Simulation summary

PBEsol ΔSCF on r²SCAN+rVV10 geometries gives a W atom (in C10H24N3W; bonded to 3 N, and to Mo of the surface) of reacted W(NtBu)2(NMe2)2 (split into C10H24N3W (on Mo) and C2H6N (on Mo)) on pristine Mo(110) (surface coverage 0.65 nm⁻²) (remark: its lab check passed, but had no case like this; its calibration, in a metal, may not carry over; other products may be lower; less sure for a transition metal in a compound) a W 4f7/2 core-level binding energy (CLBE, Fermi-level reference, aligned to one measured peak) of 31.83 eV.
DD-PBE0 on HSE06 geometries predicts that Co_Ge in Ge (at the measured lattice, charge -1, spin 1, about C3v symmetry, nucleus: Ge with 4 Ge at 2.44 to 2.46 Å, 3.98 Å from the atom with the most spin, mean of 6 alike) (remark: a mean over unlike nuclei or directions; sensitive to the k-mesh; the isotropic part lacks core polarization) has a ⁷³Ge Fermi contact hyperfine interaction of -7.31 MHz and a ⁷³Ge axial hyperfine parameter b (defined by A∥ = a + 2b) of -0.46 MHz.
DFT-LDA gives antipolar orthorhombic (Pbca) HfO2 with Ce on 12.5% of the cation sites (clamped to the polar phase's (111) plane at -2% biaxial strain, in its own lowest orientation, one quasi-random Hf28Ce4O64 cell) (remark: not checked against measurements) a computed Eg (counting any defect levels) of 2.26 eV.
r²SCAN ΔSCF on r²SCAN+rVV10 geometries gives a surface Mg atom (bonded to 5 O, and to N of the adsorbate; 0.1 Å above the adsorbate-free surface's top heavy atom; one of 2 alike) beside intact adsorbed SiMe2(NMe2)2 on MgO(100) (clean surface) (surface coverage 0.71 nm⁻²) (remark: its lab check passed, but had no case like this; its calibration, in a metal, may not carry over) an EB(Mg 2p3/2) (adsorbate-free surface E_vac = 0, calibrated to one experimental line) of 53.63 eV.
HSE06 ΔSCF on r²SCAN+rVV10 geometries gives a surface O atom (bonded to Ga and In, and to In of the adsorbate; 0.1 Å below the adsorbate-free surface's top heavy atom) beside adsorbed InCp (with a ligand detached from its metal) on pristine am-InGaZnO4 surface (surface coverage 0.86 nm⁻²) (remark: its lab check passed, but had no case like this; one small patch, and a learned potential made the glass; partly dissociated, with a bond stretched by over 18%) an O 1s binding energy shift relative to the substrate peak of 0.22 eV.
RPBE gives a single Re adatom on bare NiAl(110) (unreacted with the surface) (remark: the same calculation in r2SCAN+rVV10 missed its lab check) a −E_ads, relative to the free atom (positive for stable adsorption) of 3.35 eV.
ωB97M(2) with measured sublimation enthalpies gives the reaction Ni(acac)2(g) + 6 HCOOH(g) → Ni(s) + 16 CO(g) + 13 H2(g) (acac: acetylacetonate) (remark: the same calculation in ωB97M-V missed its lab check) a reaction enthalpy ΔH at T = 298 K of 13.57 eV.
PBE0-D3(BJ)//ωB97X-D3(BJ) gives the protonolysis reaction Ga(C2H5)(NH2)2(g) + NH3(g) → Ga(NH2)3(g) + C2H6(g) a ΔHr(T = 298 K) of -42.3 kJ mol⁻¹.
HISS predicts that F on O's site next to a vacancy of In in bixbyite In2O3 (Ia-3) (on the In site with 6 O neighbours at a mean 2.19 Å, net spin 1 μB at charge +1 and 0 μB at charge 0) (remark: one charge is never the lowest (negative U); this method missed its lab check) has an ε(+/0) − Ev of 2.36 eV and an Ec − ε(+/0) of 1.18 eV.
PBEsol on HSE06+D3(BJ) geometries gives a Se vacancy with added 2 F (charge 0; 1.3 Å into the monolayer WSe2 from the interface; nearest its centre are F at 1.0 Å, F at 1.4 Å and W at 2.6 Å) in a stack of amorphous HfO2 on monolayer WSe2 (remark: atoms' shifts narrowly missed their lab check; one small model of the interface) a defect-induced Se 3d core-level binding-energy shift without final-state effects, for an individual atom 3.7 Å from the defect centre of 0.21 eV, a defect-induced W 4f core-level binding-energy shift without final-state effects, for an individual atom 4.0 Å from the defect centre of 0.17 eV, a defect-induced O 1s core-level binding-energy shift without final-state effects, for an individual atom 4.1 Å from the defect centre of -0.23 eV, a defect-induced O 1s core-level binding-energy shift without final-state effects, for an individual atom 4.2 Å from the defect centre of -0.28 eV, a defect-induced W 4f core-level binding-energy shift without final-state effects, for an individual atom 4.4 Å from the defect centre of 0.16 eV and a defect-induced W 4f core-level binding-energy shift without final-state effects, for an individual atom 4.5 Å from the defect centre of 0.18 eV.
DFT-LDA predicts that monolayer TiOI2 in the NbOI2 structure (whole-cell coherent switching, frozen lattice) (remark: not checked against measurements; rough, as the gap is nearly or fully closed; the gap closes away from the polar form, so it's sensitive to the k-mesh) has a ferroelectric switching barrier of 1.42 meV per 8-atom cell.
PBEsol on HSE06 geometries gives Ni_C in diamond (C) (charge 0, spin 1, about C3v symmetry, nucleus: C with 4 C at 1.52 to 1.55 Å, 3.91 Å from the atom with the most spin, mean of 6 alike) an isotropic ¹³C hyperfine coupling constant of 12.2 MHz, a dipolar ¹³C hyperfine coupling constant T (A∥ = a_iso + 2T) of 1.79 MHz and a spin density integrated over the atom's Voronoi cell of 0.026 electrons.
GGA-PBEsol predicts that the band of the O-H stretch of hydrogen-bonded OH bonded to two Al (the higher in wavenumber of 2 such; one mode per cell) at the reacting site before the step O-H* + O-Hf(OH)3* → (O)2Hf(OH)2* + H2O (earlier: HfCl4 binds at O-H and loses Cl as HCl, then H2O replaces the grafted group's Cl with OH, releasing HCl (three times)) on hydroxylated α-Al2O3(0001) surface with 15.3 bridging OH groups per nm² (cell area 1.4 nm²) has an average length of the bonds undergoing the stretching vibration of 0.984 Å.
r²SCAN gives antipolar orthorhombic (Pbca) ZrO2 with Lu on 6.25% of the cation sites and compensating vacancies on 1.56% of the O sites (clamped to the polar phase's (001) plane at -2% biaxial strain, in its own lowest orientation, one quasi-random Zr30Lu2O63 cell) (remark: not checked against measurements) an energy relative to the polar o-phase (Pca2_1) film of -36.0 meV per formula unit.
DFT-LDA gives cubic (B1) AlN with 6.25% Ca on the cation sublattice and 2.08% compensating vacancies on the N sublattice (0 GPa, Al45Ca3N47 quasirandom supercell, single configuration) (remark: the same calculation in r2SCAN+rVV10 missed its lab check) an E − Ewz of 180.1 meV per formula unit.
r²SCAN+rVV10//rev-vdW-DF2 predicts that Ti(C6H6)2* splitting into Ti(C6H6)* and C6H6* on the (111) facet of C54-TiSi2, Si-terminated, with 3.9 N(CH3)2 per nm² preadsorbed (surface cell area 1.82 nm²) (remark: the same calculation in rev-vdW-DF2 missed its lab check on clean surfaces' barriers; the barrier may be too high, as the path starts above the reactants' lowest state; the layer rearranges into a higher form than its reference, and a lower one may exist; the search may have missed a lower arrangement of the layer; DFT didn't follow the whole path; it binds differently on the clean surface; the clean surface's value is doubtful) has a ΔETS relative to the clean surface (gas-phase reference for both) of 1.95 eV.
ωB97M-V/SMD//B3LYP-D4 predicts that the second transition state in the aqueous cleavage of the Si-H bond of SiH2(OH)-H by OH⁻ (3 further explicit waters, etchant at 1 mol/L, associative path; at this point: Si-H breaks) has a Si-H WBO (bond to leaving group) of 0.23, a partial charge on the central Si from IAO population analysis of 1.28 e and a leaving H atom charge (IAO) of -0.49 e.
r²SCAN predicts that an O atom (bonded to 1 In and 2 Ga; 2.87 Å from the defect) at interstitial H (charge +1; as a hydroxyl; nearest metals In at 2.7 Å, In at 2.8 Å, Zn at 2.9 Å, Zn at 2.9 Å and Ga at 3.1 Å) in amorphous 1:1:2 indium-gallium-zinc oxide (remark: such values missed their lab check; a learned potential made the glass) has a ¹⁷O quadrupole coupling constant (C_Q) of 6.21 MHz and an asymmetry parameter η of the electric field gradient tensor of 0.08.
r²SCAN-D4/SMD//B3LYP-D4 with no outer waters gives the aqueous conversion of [La(SO4)(OH)(H2O)6] (distorted dodecahedral, singlet, ligand bound by 1 sulfuryl O) to [La(SO4)(OH)(H2O)4] (octahedral, singlet, ligand bound by 1 sulfuryl O) (balanced by liquid water; ligand, in any protonation state: sulfate) (remark: not checked against measurements) a ΔG° at 25 °C of 6.9 kJ mol⁻¹.
HSE06 ΔSCF predicts that an Al atom (bonded to 4 O at 1.73 to 1.85 Å; 2.3 Å from the defect's centre; 3.6 Å into the amorphous Al2O3 from the interface) at an O vacancy (charge 0; 5.2 Å into the amorphous Al2O3 from the interface) in a stack of amorphous SiO2 with an amorphous Al2O3 overlayer (remark: atoms' shifts narrowly missed their lab check; one small model of the interface; the frozen core made Al's shifts 12% off in test molecules) has a change in the same atom's Al 2p binding energy on introducing the defect of -0.38 eV.
rev-vdW-DF2//r²SCAN+rVV10 gives the etch step *TaO + *Cl → TaOCl(g) (the Ta is an adatom, and takes Cl from the terrace) on (110) surface of tantalum carrying 4.9 Cl per nm² on the terrace (1.23 nm² surface cell) (remark: not checked against measurements; a higher saddle may lie on the way; its electronic state is in doubt; other bonds change too) an E_act of 0.32 eV.
r²SCAN+rVV10 predicts that layered hexagonal phase of GaN containing magnesium at 37.5% and tungsten at 12.5% of the cation sites, constrained to stay flat (0 GPa, Ga24Mg18W6N48 quasirandom supercell, single configuration) (remark: an electronic state is unsure) has an ECN(Ga) of 3.9, an average bond length lav of Ga of 1.976 Å, an ECN(Mg) of 4.3, an average bond length lav of Mg of 2.099 Å, an ECN(W) of 4.2 and an average bond length lav of W of 1.921 Å.
r²SCAN+rVV10 gives an unsupported 6-cation-layer (111) slab cleaved from ferroelectric o-ZrO2 (Pca21) (polarization along c, 1×2 surface cell, positive and negative polar surfaces bearing 2 OH⁻ and 2 H⁺ respectively, Y-doped (2 on Zr sites, with 1 O vacancy, per 92 Å² cell), dopants in the surface cation layer on the negative side) (remark: not checked against measurements; includes a lasting rearrangement of the host; sensitive to the arrangement of H; the k-mesh can miss a band edge) an ionisation energy of the positively polarised face of 6.50 eV, an IE of the P⁻ face of 5.83 eV, an electron affinity χ of the positively poled surface of 2.30 eV, an electron affinity (negative polarization face) of 1.64 eV and a computed Eg (counting any surface states) of 4.19 eV.
r²SCAN gives Se_O in β-Ga2O3 (C2/m) (3-coordinate O site, mean O–Ga bond length 1.91 Å, spin-only moments 1 μB (charge +1) and 0 μB (charge 0)) (remark: one charge is never the lowest (negative U); such values missed their lab check) an energy released on relaxing charge state +1 from the equilibrium geometry of charge state 0 to its own of 0.77 eV, a Huang–Rhys factor in charge state +1, starting from the geometry of charge state 0 of 24, an effective phonon energy ħΩ in charge state +1, along the +1/0 configuration coordinate of 23 meV, an energy released on relaxing charge state 0 from the equilibrium geometry of charge state +1 to its own of 0.91 eV, a Huang–Rhys factor in charge state 0, starting from the geometry of charge state +1 of 27 and an effective phonon energy ħΩ in charge state 0, along the +1/0 configuration coordinate of 26 meV.
HSE06 ΔSCF on r²SCAN+rVV10 geometries predicts that a C atom (bonded to 3 H and C; one of 3 alike) of intact adsorbed dicobalt hexacarbonyl tert-butylacetylene on hydroxylated (-111) face of monoclinic-phase ZrO2 bearing 4.5 bridging OH groups per square nanometer (surface coverage 0.75 nm⁻²) (remark: its lab check passed, but had no case like this; at best metastable, as a reacted form is lower; less sure, as electrons probably drifted into a level that the hole pulls down) has an EB(C 1s) (adsorbate-free surface E_vac = 0, calibrated to one experimental line) of 289.69 eV.
r²SCAN with a full core hole predicts that a hydroxyl's O at interstitial H (charge +1) in amorphous 10:1:1 indium-gallium-zinc oxide (remark: such values missed their lab check; a learned potential made the glass; some sites aren't minima in HSE06; some sites include a lasting rearrangement of the glass) has a spread (1 s.d.) of the shift in the centre of gravity of the O K-edge absorption among 28 sites of 0.21 eV, an O K-edge XANES centre-of-gravity shift relative to the defect-free host at the same atom, averaged over the 6 sites coordinated by 2 In of 0.99 eV, a shift in the centre of gravity of the O K-edge absorption with respect to the same atom in the absence of the defect, mean across the 7 sites with 2 In and 1 Zn bonded neighbours of 0.95 eV and an O K-edge XANES centre-of-gravity shift relative to the defect-free host at the same atom, averaged over the 13 sites coordinated by 3 In of 1.02 eV.
HSE gives the Si_Hf–P_Si center in HfSiO4 (I4_1/amd) (charge 0, spin 1/2, about C1 symmetry, nucleus: P with 4 O at 1.50 to 1.57 Å, part of the defect, 3.39 Å from the atom with the most spin) (remark: the isotropic part lacks core polarization) a ³¹P HFC Axx (principal value of smallest magnitude) of -1.94 MHz, a median-magnitude eigenvalue of A(³¹P) of -2.02 MHz and a ³¹P HFC Azz (principal value of largest magnitude) of 3.74 MHz.
GGA-PBEsol gives a (001)-oriented FePd surface (P4/mmm) (CuAu-type (L1₀) slab, thickness 18.6 Å, relaxed (1×1) cell, fracture between layers 1.86 Å apart, Fe termination on one side and Pd on the other, for the Pd atom 1.82 Å beneath the outermost atom of the Fe-terminated surface) a vertical shift from the bulk lattice site (positive towards the vacuum) of 0.01 Å, a lateral displacement relative to the bulk-terminated position of 0.00 Å, a Bader effective charge Q of -0.48 e, a minimum Pd-Fe distance of 2.621 Å and an on-site magnetic moment m of 0.39 μ_B.
r²SCAN+rVV10 on rescaled PBEsol geometries gives a (20-21)-oriented Co surface (P6_3/mmc) (miscut from (10-10), no reconstruction, short first interlayer spacing on the terrace, lowest-energy step-edge termination (PBEsol), minimum coordination number 8 at Co) (remark: not checked against measurements) a workfunction of 4.82 eV. When Co (hcp, P63/mmc) is measured, the work function is 5 eV.
BEEF-vdW + harmonic transition-state theory on rescaled rev-vdW-DF2 geometries and vibrations gives F out-diffusion at the Co/Si-terminated CoSi2(110) surface (4 F adatoms per cell (4.9 per nm²), the least tightly bound one going from its lowest-energy absorbed state 2.15–4.3 Å deep to the lowest-energy one up to 2.15 Å deep, the rest staying on the surface) (remark: not checked against measurements; metastable, as a structure with another adatom moved lies lower) a log₁₀ rate constant (s⁻¹) at 200 °C of 4.0, a log₁₀ rate constant (s⁻¹) at 300 °C of 5.5 and a log₁₀ rate constant (s⁻¹) at 400 °C of 6.6.
RPBE ΔSCF on r²SCAN+rVV10 geometries gives a Br atom (in Br3Ti; bonded to Ti, and to Ru of the surface) of reacted TiBr4 (split into Br3Ti (on O and Ru) and Br (on Ru)) on Ru(0001)-(2×2) with 0.25 ML of O in hcp sites (surface coverage 0.99 nm⁻²) (remark: its lab check passed, but had no case like this; other products may be lower) a Br 3d5/2 core-level binding energy (CLBE, Fermi-level reference, aligned to one measured peak) of 69.05 eV.
RPBE//r²SCAN+rVV10 gives the reaction B(C2H5)3(g) + NH2* → NH(B(C2H5)2)* + C2H6(g) (exchange with a surface group; the two bonds swap partners) at a surface Al atom on otherwise H-covered AlN(0001) (H on three top atoms in four, a neighbouring Al bears H, 1.00 nm² cell) (remark: not checked against measurements; the surface rearranged as it relaxed) an E_rxn (non-interacting reactants to non-interacting products) of -0.67 eV, a ΔE (separated reactants → adsorbed products, before desorption) of -0.59 eV and a desorption energy of the gas-phase product of -0.09 eV.